{"compound": "Hf3ZrO8", "space_group": "I-42m", "system": "ε_biax = +2% in the (001) plane, all other strains zero", "method": "PBEsol", "energy difference ΔE with respect to the unstrained lattice [meV atom⁻¹]": 16.27, "avg. in-plane stress (+ = tension) [GPa]": 11.37}